Calculated properties

1. Zr<sub>3</sub>PdNi<sub>3</sub>P<sub>4</sub> (space group Pm, no. 6): DFT-HSE06 (remark: doubtful: it includes the strain energy of another functional's geometry) E<sub>f</sub> -1.13 eV per atom
2. In2HfBr2I4 (space group C2/m): LAK calculated smallest direct gap 2.522 eV
3. LaMnPtGe<sub>2</sub> (space group I-4m2, no. 119), -1% biaxial strain in the (001) plane: mBEEF DOS within ~0.4 eV of E<sub>F</sub> 0.407 states/eV per atom, highest spin moment of any atom 3.870 μB
4. Li<sub>2</sub>Ba<sub>2</sub>AsBi (space group Amm2, no. 38): BEEF-vdW electron effective mass 0.35 m_e